Calculated properties

At the DFT-PBE level, LuPdCd (P-62m) (wavelength: 633, thickness: 10) shows a minimum plasma energy over polarizations of 3.40 eV, an optical reflectance for 633 nm light of 59 %, a −Re(ε)/Im(ε) at a wavelength of 633 nm of 0.56, a lightness L* of 79, a color coordinate a* of -1 and a color coordinate b* of 10.
According to DFT-r2SCAN, CaNiAs (#187) has a minimum plasma energy over polarizations of 2.24 eV, a flat-surface solar absorptance of 49 %, a −Re(ε)/Im(ε) at a wavelength of 633 nm of 0.28, an optical reflectance for 633 nm light of 54 %, a light transmittance τv of a layer of thickness 10 nm under daylight illumination of 51 % and a difference in reflectivity between polarization directions at a wavelength of 633 nm of 28 points.
According to DFT-r2SCAN, Pt5InP (#123) (wavelength: 633, thickness: 10) has a minimum plasma energy over polarizations of 3.24 eV, an optical reflectance for 633 nm light of 58 %, a −Re(ε)/Im(ε) at a wavelength of 633 nm of 0.00, a lightness L* of 81, a color coordinate a* of 0.00 and a color coordinate b* of 0.00.
At the r2SCAN+rVV10 level, rock-salt LuTe (#225) shows a minimum plasma energy over polarizations of 6.21 eV, a flat-surface solar absorptance of 40 %, a −Re(ε)/Im(ε) at a wavelength of 532 nm of 0.33, an optical reflectance for 532 nm light of 37 % and a light transmittance τv of a layer of thickness 10 nm under daylight illumination of 63 %.
At the r2SCAN+rVV10 level, ZnBN (#166) shows a minimum plasma energy over polarizations of 0.01 eV, a flat-surface solar absorptance of 49 %, a −Re(ε)/Im(ε) at a wavelength of 633 nm of 0.00 and an optical reflectance for 633 nm light of 39 %.
At the DFT-PBEsol level, LiCaCd (#62) (wavelength: 350, thickness: 10) shows a minimum plasma energy over polarizations of 3.62 eV, an intermediate-to-maximum principal plasma frequency ratio of 0.90, an optical reflectance for 350 nm light of 28 %, a −Re(ε)/Im(ε) at a wavelength of 350 nm of 0.14, a lightness L* of 92 and a color coordinate a* of -1.
At the DFT-r2SCAN level, Li2ZnGa (F-43m) shows a minimum plasma energy over polarizations of 7.39 eV, a flat-surface solar absorptance of 27 %, a −Re(ε)/Im(ε) at a wavelength of 800 nm of 5.59, an optical reflectance for 800 nm light of 92 %, a light transmittance τv of a layer of thickness 10 nm under daylight illumination of 83 % and a difference in reflectivity between polarization directions at a wavelength of 800 nm of 0 points.
According to r2SCAN+D4, LuGeTe4 (Cmcm) has a minimum plasma energy over polarizations of 0.23 eV, a −Re(ε)/Im(ε) at a wavelength of 633 nm of 0.00, an optical reflectance for 633 nm light of 44 %, a flat-surface solar absorptance of 49 % and a VLT of a 10 nm film of 70 %.
According to DFT-PBEsol, CaPdAs (I41md) (wavelength: 633, thickness: 10) has a minimum plasma energy over polarizations of 3.46 eV, an optical reflectance for 633 nm light of 48 %, a −Re(ε)/Im(ε) at a wavelength of 633 nm of 0.19, a lightness L* of 74, a color coordinate a* of 2 and a color coordinate b* of 3.
According to DFT-PBEsol, Pd6Zn2SiP (#99) (wavelength: 532, thickness: 10) has a minimum plasma energy over polarizations of 4.90 eV, an optical reflectance for 532 nm light of 53 %, a −Re(ε)/Im(ε) at a wavelength of 532 nm of 0.31, a lightness L* of 79, a color coordinate a* of 1 and a color coordinate b* of 12.
At the r2SCAN+rVV10 level, KSrPt2P2 (#164) shows a minimum plasma energy over polarizations of 0.58 eV, a flat-surface solar absorptance of 44 %, a −Re(ε)/Im(ε) at a wavelength of 633 nm of 1.47 and an optical reflectance for 633 nm light of 61 %.
At the DFT-PBE level, LuNiP (#187) (wavelength: 633, thickness: 10) shows a minimum plasma energy over polarizations of 4.13 eV, an optical reflectance for 633 nm light of 57 %, a −Re(ε)/Im(ε) at a wavelength of 633 nm of 0.26, a lightness L* of 74, a color coordinate a* of 3 and a color coordinate b* of 28.